{"compound": "(010)-oriented orthorhombic NiMnGe surface", "space_group": "Pnma", "system": "3.6 Å thick film", "method": "PBEsol+DMFT", "largest lasting moment of a d shell in the paramagnet [μB]": 3.828, "largest instantaneous moment of a d shell [μB]": 3.927}
{"compound": "AuZnGe", "space_group": "F-43m", "system": "Mg substituting for Zn, 1 in 8", "method": "GGA-PBEsol", "substitution energy [eV]": -0.8}
{"compound": "strontium zincate", "space_group": "P3_121", "method": "GGA-PBEsol", "hole mass (harmonic mean over directions) [m_e]": 2.770, "shear modulus (Hill average) [GPa]": 30.51, "Young's modulus (Hill average) [GPa]": 83.13, "elastic constant C11 [GPa]": 148.5, "elastic constant C12 [GPa]": 94.53, "elastic constant C13 [GPa]": 73.89}
{"compound": "(001)-oriented Hf4S surface", "space_group": "P2/c", "system": "11.4 Å thick film", "method": "rMS-RPBEl", "remark": "doubtful: it includes the strain energy of another functional's geometry", "surface energy [J/m2]": 1.9}
{"compound": "AuPdLa2Mg4", "space_group": "Amm2", "system": "neutral N(i), 32-atom simulation cell", "method": "r2SCAN+SOC", "density of states within about 0.4 eV of the Fermi level [states/eV per atom]": 0.549}
{"compound": "hexagonal ZrO", "space_group": "P-62m", "system": "(10-11) surface, 5.2 Å film", "method": "DFT-LDA", "work function [eV]": 3.5}
{"compound": "(11-20)-oriented ScKSe2 surface", "space_group": "R-3m", "system": "5.9 Å thick film", "method": "r2SCAN+rVV10", "surface energy [J/m2]": 0.7}
{"compound": "(100)-oriented Y3GeTe2 surface", "space_group": "Immm", "system": "4.2 Å thick film", "method": "SOGGA", "work function [eV]": 3.3}
{"compound": "W4BaO12", "space_group": "Im-3m", "system": "N(O), site fraction 1/24", "method": "r2SCAN+D3(BJ)", "remark": "doubtful", "substitution energy [eV]": 3.6}
{"compound": "(010)-oriented Zn3CdS3Te surface", "space_group": "Cm", "system": "5.9 Å thick film", "method": "HSE12s", "theoretical band gap [eV]": 3.1}
{"compound": "Ga3In4P3As4", "space_group": "Cm", "system": "Zn(In) (next to 3 As and 1 P), site fraction 1/12", "method": "GGA-PBEsol", "substitution energy [eV]": 0.2}
{"compound": "CuGeAsSe", "space_group": "R3m", "system": "neutral Se(i), 28-atom simulation cell", "method": "r2SCAN meta-GGA", "density of states within about 0.4 eV of the Fermi level [states/eV per atom]": 0.295}
{"compound": "Bi2ZnSrCa", "space_group": "Cmc2_1", "method": "PET-OMat-S+D3(BJ) (machine-learned potential)", "volume [Å³/atom]": 31}
{"compound": "PdBa2Se", "space_group": "R-3m", "method": "DFT-LDA", "theoretical smallest direct gap [eV]": 0.854}
{"compound": "FeLa2MgSeS5", "space_group": "P1", "method": "GGA-PBEsol", "volume [Å³/atom]": 20}
{"compound": "(001)-oriented MnSe2O5 surface", "space_group": "C2/c", "system": "12.7 Å thick film", "method": "r2SCAN+rVV10", "largest spin moment on one atom [μB]": 4.414}
{"compound": "InSe2", "system": "neutral Vac(Se) (next to 3 In) in a sheet, 24-atom host supercell, In-rich regime", "method": "HSE06 hybrid DFT", "remark": "doubtful: it includes the strain energy of another functional's geometry", "formation energy [eV]": 1.4}
{"compound": "Ti10Si7", "space_group": "P-31m", "system": "As(Si) (12-fold site), site fraction 1/14", "method": "r2SCAN+D3(BJ)-ATM", "density of states within about 0.4 eV of the Fermi level [states/eV per atom]": 0.635}
{"compound": "(101)-oriented InRh2Hf2 surface", "space_group": "P4/mbm", "system": "10.3 Å thick film", "method": "HSEsol", "remark": "doubtful", "density of states within about 0.2 eV of the Fermi level [states/eV per atom]": 0.481}
{"compound": "Ir2Mg2Sr", "system": "film with its surfaces parallel to the (100) planes, ~11 Å thick, indexed on the ordered crystal's axes, outermost Ir replaced by Rh", "method": "HISS", "theoretical band gap [eV]": 0.0}
{"compound": "B2 cobalt monoaluminide", "space_group": "Pm-3m", "system": "Pb(Al), site fraction 1/16", "method": "HSE06 hybrid DFT", "density of states within about 0.4 eV of the Fermi level [states/eV per atom]": 0.362}
{"compound": "ordered Cd0.875Zn0.125S", "space_group": "Imm2", "method": "revM11", "theoretical widest gap near the Fermi level [eV]": 6.021, "theoretical gap between filled and empty levels [eV]": 6.021}
{"compound": "Ge2STe", "space_group": "Pmc21", "system": "sheet, 4 layers", "method": "HISS", "remark": "doubtful", "electron affinity [eV]": 3.3}
{"compound": "ferrous sulphate", "space_group": "Pmn2_1", "system": "neutral Vac(O) (site 2 of 3), 24-atom supercell, elemental reference states", "method": "GGA-PBEsol", "remark": "not the ground state", "formation energy [eV]": 2.4}